Computed values

Calculations on cubic rhodium silicide [P2_13] with DFT-LDA yield a polycrystalline P-wave velocity of 6.721 km/s, a vt (polycrystal) of 3.367 km/s and a Debye characteristic temperature from elastic data of 482.9 K.